Computed values

We ran rev-vdW-DF2 on the band of the Si-Cl stretch of Cl bonded to Si (mixed with the antisymmetric Si-C stretch of C bonded to four Si; 2 modes per cell) at the reacting site after the step SiH2Cl2(g) → SiH2Cl* + Cl* (at the two atoms of one dimer (bare Si and bare C)) on Si(001)-(2×1) surface terminated with hydrogen except at the reaction site (2.4 nm² cell) (remark: not checked against measurements; the product may have lower forms; less sure, as it couples to atoms that were held) and found that its infrared intensity I_⊥ (per cell, field perpendicular to the surface plane) is 20 km/mol.
We ran GGA-PBEsol on the band of the bend of OH bonded to two Hf (the lower in wavenumber of 2 such; one mode per cell) at the reacting site before the step N-H* + SiMe3(NMe2) → N-SiMe3* + HNMe2 on aminated monoclinic HfO2(001), with 3.8 bridging NH2 and 3.8 bridging OH per nm² (1.1 nm² cell) (remark: not checked against measurements; rough, from few k-points) and found that its IR band intensity per simulation cell (sum over both field directions parallel to the surface) is 83 km/mol.
We ran r2SCAN+rVV10 on the band of the symmetric C-H stretch of CH3 bonded to Si (3 modes per cell) at the reacting site after the step SiMe3(NMe2) → SiMe3* + NMe2* on dehydroxylated α-quartz SiO₂(0001) with a siloxane-bridge termination (1.4 nm² cell) (remark: not checked against measurements; the product may have lower forms) and found that its infrared intensity I_⊥ (per cell, field perpendicular to the surface plane) is 11 km/mol.
We ran rev-vdW-DF2 on the band of the antisymmetric deformation of CH3 bonded to C (4 modes per cell) at the reacting site after the step ZnEt2 → ZnEt* + Et* on uncovered (111) face of iridium (1.0 nm² cell) (remark: not checked against measurements; the product may have lower forms) and found that its infrared intensity I_⊥ (per cell, field perpendicular to the surface plane) is 1.7 km/mol.